{"compound": "Ge8S2Se5Te", "space_group": "No. 6", "method": "rev-vdW-DF2", "enthalpy of formation [eV per atom]": -0.25}
{"compound": "TaNbTe5", "space_group": "No. 6", "method": "LDA", "remark": "doubtful: it includes the strain energy of another functional's geometry", "enthalpy of formation [eV per atom]": 0.04}
{"compound": "CdAlInTe4", "space_group": "I-4", "method": "LAK", "remark": "doubtful: it includes the strain energy of another functional's geometry", "enthalpy of formation [eV per atom]": -0.54}
{"compound": "Ge4S3Se", "space_group": "No. 166", "method": "PBEsol", "enthalpy of formation [eV per atom]": -0.27}
{"compound": "Sc3AlO6", "space_group": "No. 146", "method": "r2SCAN", "remark": "doubtful: it includes the strain energy of another functional's geometry", "enthalpy of formation [eV per atom]": -3.65}
{"compound": "Al4PAs2Sb", "space_group": "Amm2", "method": "PBEsol", "enthalpy of formation [eV per atom]": -0.35}
{"compound": "HfVO4", "space_group": "No. 119", "system": "initialized in the I-4m2 phase", "method": "revTPSS", "remark": "doubtful: it includes the strain energy of another functional's geometry", "enthalpy of formation [eV per atom]": -2.82}
{"compound": "Mn3Co3Pt2", "space_group": "No. 99", "method": "r2SCAN", "remark": "not the ground state; doubtful: it includes the strain energy of another functional's geometry", "enthalpy of formation [eV per atom]": -0.27}
{"compound": "ZrWN2", "space_group": "No. 164", "method": "SevenNet-l3i5 (machine-learned potential)", "enthalpy of formation [eV per atom]": -0.73}
{"compound": "Pt4NiAl3", "space_group": "No. 156", "method": "MACE-MPA-0 (machine-learned potential)", "enthalpy of formation [eV per atom]": -0.62}
{"compound": "LiNbO3", "space_group": "C2/m", "expt.": "LiNbO3 (hexagonal, R3c): formation enthalpy = -1365.2 kJ/mol (298 K)", "method": "r2SCAN", "remark": "doubtful: it includes the strain energy of another functional's geometry", "enthalpy of formation [eV per atom]": -2.80}
{"compound": "Ni2In-type Mn2Sn", "space_group": "P63/mmc", "method": "PBEsol", "enthalpy of formation [eV per atom]": 0.18}
{"compound": "InTe", "space_group": "No. 187", "expt.": "InTe (I4/mcm): formation enthalpy = -17.2 kcal/mol (298 K)", "method": "LDA", "remark": "doubtful: it includes the strain energy of another functional's geometry", "enthalpy of formation [eV per atom]": -0.27}
{"compound": "InGaNAs", "space_group": "Cm", "method": "LDA", "enthalpy of formation [eV per atom]": -0.13}
{"compound": "Al6P5As", "space_group": "No. 115", "method": "PBEsol", "enthalpy of formation [eV per atom]": -0.55}
{"compound": "YScInN3", "space_group": "No. 156", "method": "PBE", "remark": "doubtful: it includes the strain energy of another functional's geometry", "enthalpy of formation [eV per atom]": -1.06}
{"compound": "HfZrO4", "space_group": "No. 166", "method": "PBEsol", "enthalpy of formation [eV per atom]": -3.51}
{"compound": "La2AlGaS6", "space_group": "No. 123", "method": "PBEsol", "enthalpy of formation [eV per atom]": -1.31}
{"compound": "NbSiC2", "space_group": "P63mc", "method": "PBEsol", "enthalpy of formation [eV per atom]": 0.12}
{"compound": "NaBiF2Cl2", "space_group": "No. 99", "method": "PBE", "enthalpy of formation [eV per atom]": -1.88}
{"compound": "ZrTi5N6", "space_group": "No. 12", "method": "PBE", "enthalpy of formation [eV per atom]": -1.71}
{"compound": "Sr2TiSnO6", "space_group": "No. 25", "method": "PBEsol", "enthalpy of formation [eV per atom]": -2.76}
{"compound": "Sn2PbSi5", "space_group": "No. 35", "method": "rSCAN", "remark": "doubtful: it includes the strain energy of another functional's geometry", "enthalpy of formation [eV per atom]": 0.25}
{"compound": "SnGeS2", "space_group": "No. 166", "method": "r2SCAN", "enthalpy of formation [eV per atom]": -0.27}
{"compound": "Ge2Ga2O5", "space_group": "No. 164", "method": "MACE-MPA-0 (machine-learned potential)", "remark": "doubtful: it includes the strain energy of another functional's geometry", "enthalpy of formation [eV per atom]": -1.32}
{"compound": "TaSiC2", "space_group": "P3m1", "method": "LDA", "remark": "doubtful: it includes the strain energy of another functional's geometry", "enthalpy of formation [eV per atom]": 0.12}
{"compound": "Cu3AsSe3", "space_group": "No. 161", "expt.": "Cu3AsSe3 (phase not stated): formation enthalpy = -151.5 kJ/mol, or -0.2243 eV/atom (298 K, EMF)", "method": "r2SCAN", "enthalpy of formation [eV per atom]": -0.12}
{"compound": "GaSc2N3", "space_group": "No. 139", "method": "PBE", "enthalpy of formation [eV per atom]": -1.22}
{"compound": "Sn6SSe2Te3", "space_group": "No. 12", "method": "LDA", "enthalpy of formation [eV per atom]": -0.32}
{"compound": "Ga7AlP6Sb2", "space_group": "Pm", "method": "PBEsol", "enthalpy of formation [eV per atom]": -0.28}
{"compound": "ScRuGa2", "space_group": "No. 225", "method": "PBE", "enthalpy of formation [eV per atom]": -0.50}
{"compound": "SiGe", "space_group": "No. 194", "method": "PW91", "remark": "doubtful: it includes the strain energy of another functional's geometry", "enthalpy of formation [eV per atom]": 0.37}